Computed values

short-circuited TiN(111)/Hf0.5Zr0.5O2(001)/TiN(111) capacitor with a polar Pca2_1 film and Ti-terminated electrodes, 8 cation planes thick, ordered alloy, rock-salt TiN strained to fit the film, abrupt single-domain model, polarization counted from cubic fluorite, with 1/2 O removed and 1/2 F added for each outermost cation at its top interface, polarized away from the top interface / RPBE on r²SCAN+rVV10 geometries (remark: not checked against measurements; the film became distorted at an interface) / out-of-plane electric field Ez inside the film (negative if antiparallel to P) -2.7 MV/cm
bare AlN(10-10) surface, C atom (bonded to 3 H and C; 2.5 Å above the adsorbate-free surface's top heavy atom) of intact adsorbed AlEt3, coverage = 1.08/nm2 / PBEsol ΔSCF on r²SCAN+rVV10 geometries (remark: its lab check passed, but had no case like this; partly dissociated, with a bond stretched by over 18%; at best metastable, as a reacted form is lower) / BE(C 1s) relative to E_vac of the surface prior to adsorption (single-line experimental calibration) 289.77 eV
a-InGaZnO (In:Ga:Zn = 2:1:3), In atom (bonded to 5 O; 2.80 Å from the defect) at an O vacancy holding two H (charge 0; as two H on metals; the missing O was bonded to 4 In; nearest metals In at 2.2 Å, In at 2.3 Å, In at 2.4 Å, In at 2.8 Å and Zn at 3.0 Å) / LAK on r²SCAN geometries (remark: such values missed their lab check, which had only other elements; a learned potential made the glass; the sign means little, as η is near 1) / ¹¹⁵In NQCC (C_Q) -344 MHz
β-phase Si3N4 (0001) surface with areal densities of 6.0 NH2/nm² and 6.0 NH/nm², band of the symmetric N-H stretch of weakly hydrogen-bonded NH2 bonded to Si (one mode per cell) at the reacting site before the step N-H* + B2H6 → N-B2H5* + H2, simulation cell of 1.5 nm² / r²SCAN+rVV10 (remark: such values missed their lab check in r2SCAN+rVV10) / harmonic frequency ω 3499 cm-1 / harmonic freq. (deuterated, H → D) 2529 cm-1
cubic diamond (C), Al_C–S_C, charge 0, spin 1/2, about Cs symmetry, nucleus: S with 3 C at 1.71 to 1.72 Å and 1 Al at 2.01 Å, part of the defect and with the most spin / HSE / CQ(³³S) 34.0 MHz / asymmetry parameter η 0.15 / site spin magnetisation (Voronoi-cell integration) 0.321 electrons / Ns↑ − Ns↓ in the atom's PAW sphere 0.046 electrons / l = 1 component of the spin population in the atom's PAW sphere 0.097 electrons / d-orbital spin population in the atom's PAW sphere 0.115 electrons
Al3 Ru2 (I4/mmm), randomly placed interstitial N atoms, N_defects/N_sites = 6.0/100 / GGA-PBEsol / d_min(N–N) 2.79 Å / minimum N–Ru nearest-neighbor distance 1.92 Å / minimum N–Al nearest-neighbor distance 1.74 Å / d_min(Ru–Ru) 2.89 Å / minimum Ru–Al nearest-neighbor distance 2.41 Å / d_min(Al–Al) 2.59 Å
protolytic ligand substitution of Al(CH3)3(g) with CH3C(O)OH(g) that produces Al(CH3C(O)O)(CH3)2(g) and releases CH4(g) / ωB97X-D3(BJ) / first reactant's reacting Al–C bond length 1.96 Å / BO_Mayer(Al–C) of the reacting bond in reactant 1 1.05 / Al Hirshfeld charge (first reactant) 0.59 e / H–O interatomic distance for the bond undergoing reaction in the second reactant 0.97 Å / MBO(H–O) for the reacting bond in the second reactant 0.95
diamond-cubic Ge (Fd-3m), B on Ge's site next to S on Ge's site, at the measured lattice, charge 0, spin 1/2, about Cs symmetry, nucleus: Ge with 4 Ge at 2.45 Å, 6.12 Å from the atom with the most spin, mean of 2 alike / PBEsol on HSE06 geometries (remark: the isotropic part lacks core polarization) / isotropic component of the germanium-73 hyperfine tensor -10.5 MHz / anisotropic ⁷³Ge hyperfine coupling constant b (A∥ = a + 2b) -0.81 MHz
OH⁻-induced splitting of Ti(OH)3-OTi(OH)3 (TiO2 model cluster) at its Ti–O bond under aqueous conditions, 1 extra explicit H2O, 1 M etchant, hydrolysis / ωB97M-V/SMD//B3LYP-D4 (remark: this method missed its lab check; the change with temperature is unreliable; the metal has fewer neighbors than in many solids, so may react far more easily than its film; the metal may hold too few waters; with so few waters the barrier may be far off; ωB97M-V's barriers on metals are below measured ones; forms with a further bridge, which can be much lower, were left out) / ΔG‡ at 80 °C (maximum rise in G from the reactants or any prior minimum) 29.0 kJ/mol / log10 of the per-bond transition state theory rate in s⁻¹ at 80 °C in 1 M etchant 8.6
I adsorbed on clean Si(100)-p(2×2) with tilted dimers, 10.2 atoms/nm², removal of one surface atom as SiI3(g), cell area 1.18 nm² / HSE06//r²SCAN+rVV10 (remark: not checked against measurements; a rebuilt layer, which a real surface needn't reach; an upper bound) / removal energy at the easiest site found, with any ligands taken from the surface 1.05 eV
a-In-Zn-O (cation ratio In:Zn = 1:1), O atom (bonded to 2 In and 2 Zn; 3.84 Å from the defect) (the lower in coupling of 2 such) at an O vacancy holding two H (charge +2; as one H on metal and a hydroxyl; the missing O was bonded to 3 In; nearest metals In at 1.9 Å, In at 2.3 Å, In at 2.7 Å, Zn at 3.3 Å and Zn at 3.4 Å) / LAK on r²SCAN geometries (remark: such values missed their lab check; a learned potential made the glass; includes a lasting rearrangement of the glass) / ¹⁷O C_Q -1.28 MHz
the reaction CH2C(O)CHC(CH2)O* → CH2C(O)CHC(CH)O* + H* on Al/Ru-terminated RuAl(110) / rev-vdW-DF2 (remark: this method missed its lab check) / forward activation barrier from the adsorbed reactant 0.29 eV
cubic Y2O3 (Ia-3), Ge_Y–V_Y, charge -1, spin 1/2, on the Y site with 6 O at a mean 2.28 Å and the Y site with 6 O at a mean 2.28 Å, about C1 symmetry, nucleus: Ge with 4 O at 1.76 to 1.81 Å, part of the defect, 2.85 Å from the atom with the most spin / HSE (remark: this charge is never the stable one) / CQ(⁷³Ge) 31.4 MHz / asymmetry parameter η 0.05 / site spin magnetisation (Voronoi-cell integration) -0.004 electrons / Ns↑ − Ns↓ in the atom's PAW sphere -0.001 electrons / l = 1 component of the spin population in the atom's PAW sphere -0.003 electrons / d-orbital spin population in the atom's PAW sphere -0.001 electrons
PtAl (P213), free-standing 0.73 nm thick (100) film, 6 atomic layers, both faces Al/Pt-terminated and cut 0.92 Å above the next Al/Pt layer, with 4.2 H atoms/nm² adsorbed in an ordered layer on the top face / r²SCAN / adsorbate height h_H measured from the film's topmost atom 1.54 Å / shortest H(ads)–Pt interatomic distance 1.59 Å
Sb on Zr's site in amorphous Zr41Si11N48, mean over sites / r²SCAN (remark: a learned potential made the glass) / Bader charge of Sb 0.77 e / QTAIM atomic volume of Sb 22.7 Å3 / magnetic moment of Sb 0 μB / nearest-neighbor distance of Sb 2.12 Å
interstitial O near the interface of amorphous Al2O3 on amorphous InGaZn4O7, 0.1 Å into the amorphous Al2O3 from interface 1, bonded to 2 O at charge +2, bonded to 2 Al + 3 Zn at charge -2 / HSE (remark: one site in one model; the defect moves or rebonds away from this site) / M_tot (spin) for charge state -2 0.00 μB / nearest-neighbor distance of the O atom, to Al, charge state -2 1.930 Å / atomic charge of O in the intrinsic atomic orbital basis, charge state -2 -1.13 e
hydroxylated wz-ZnO(0001) (5.6 μ-OH nm⁻²), surface Zn atom (bonded to 3 O, and to O of the adsorbate; 1.4 Å below the adsorbate-free surface's top heavy atom) beside the adsorbed product of the step O-GaMe2* + H2O → O-GaMe(OH)* + CH4 (earlier: GaMe3 binds at O-H and loses Me as CH4), coverage = 0.92/nm2 / r²SCAN ΔSCF on r²SCAN+rVV10 geometries (remark: its lab check passed, but had no case like this; the slab has an unscreened polarization field; the slab's own field lowers the top's lines by roughly 0.2 eV against the substrate's; the product may have lower forms) / zinc 2p3/2 core-electron binding energy shift (ΔCEBE) from the same level in the substrate -0.04 eV / ΔBE_initial(Zn 2p3/2) vs. substrate peak -0.22 eV
gaseous CuCl(OH), name: chloro(hydroxo)copper / G0W0@ωB97X-D3(BJ)//ωB97X-D3(BJ) (remark: not checked against measurements) / binding energy of occupied level 19, counted from the highest, with levels of like energy grouped 24.5 eV / binding energy of occupied level 20, counted from the highest, with levels of like energy grouped 30.7 eV / binding energy of occupied level 21, counted from the highest, with levels of like energy grouped 31.4 eV
a-Ga-Zn-O (cation ratio Ga:Zn = 1:1), O atom (bonded to 1 Ga and 2 Zn; to 1 Ga and 3 Zn without the defect; 2.85 Å from the defect) at an O vacancy holding one H (charge -1; as H on metal; the missing O was bonded to 1 Ga and 2 Zn; nearest metals Zn at 1.5 Å, Zn at 2.1 Å, Ga at 2.7 Å, Ga at 2.9 Å and Ga at 3.4 Å) / LAK on r²SCAN geometries (remark: such values missed their lab check; a learned potential made the glass; metals trap two of the electrons) / ¹⁷O C_Q 4.49 MHz
the reaction MoCp2Cl2* → MoCp2Cl* + Cl* on Mo(110) precovered with 1.7 (Cp) per nm², 1.75 nm² cell / RPBE//rev-vdW-DF2 (remark: the path may rise further; any barrier to entering the layer is left out; only an estimate, as no saddle converged; further bonds break past the saddle) / transition-state level on the energy profile, with the gas-phase reactant as zero 0.48 eV
a-Ga-Zn-O (cation ratio Ga:Zn = 2:1), Ga atom (bonded to 5 O; 2.60 Å from the defect) at interstitial H (charge +1; as a hydroxyl; nearest metals Ga at 2.3 Å, Ga at 2.4 Å, Ga at 2.6 Å, Ga at 3.3 Å and Ga at 3.3 Å) / r²SCAN (remark: such values missed their lab check; a learned potential made the glass) / ⁷¹Ga QCC (C_Q) 18.4 MHz / electric field gradient asymmetry parameter 0.88
reaction Si2Cl6* → SiCl2SiCl3* + Cl* on Si-terminated PtSi(011) (axes b < a < c) precovered with 3.8 PF3 per nm², A = 1.58 nm² / harmonic transition-state theory on RPBE//rev-vdW-DF2 (remark: the layer has a lower arrangement that the search missed; the surface itself rearranges; DFT didn't follow the whole path; may be too fast, as any rise to the separated fragments isn't counted) / decadic logarithm of the reactive sticking coefficient at 300 °C in the absence of blocking by the layer -33.4
amorphous In-Zn oxide (In:Zn = 1:2), O atom (of a hydroxyl; neighbours Zn at 2.03 Å (which has 5 O), Zn at 2.05 Å (4 O), In at 2.26 Å (6 O); H at 0.969 Å; 0.97 Å from the defect) at interstitial H (charge +1; as a hydroxyl; nearest metals Zn at 2.4 Å, Zn at 2.4 Å, Zn at 2.5 Å, Zn at 2.6 Å and In at 2.8 Å) / r²SCAN ΔSCF (remark: a learned potential made the glass; without the cell's charged background, about 0.2 eV higher per unit of positive charge) / ΔBE(O 1s) relative to the O mean in the defect-free film 1.96 eV
wurtzite GaN (P63mc), In on Ga's site next to Mn on Ga's site, charge +1, spin 3/2, about C1 symmetry, nucleus: Mn with 4 N at 1.86 to 1.93 Å, part of the defect and with the most spin / DD-PBE0 on HSE06 geometries (remark: not checked against measurements) / ⁵⁵Mn quadrupole coupling constant CQ -53.1 MHz